A F–Ti defect pair (F_O–Ti_Hf) in hafnia [Pca2_1, #29] (charge 0, spin 1/2, on the O site with 3 Hf at a mean 2.10 Å, about C1 symmetry, nucleus: O with 1 Ti at 2.10 Å and 3 Hf at 2.12 to 2.23 Å, 2.1 Å from the atom with the most spin) was studied in r2SCAN on HSE06 geometries (remark: the electron may be partly the host's own; in a test radical the isotropic part was over 25% off the all-electron value), where its isotropic part of the ¹⁷O hyperfine tensor equals 0.47 MHz and its electron–nuclear dipolar coupling constant T for ¹⁷O (A∥ = A_iso + 2T) equals -2.24 MHz.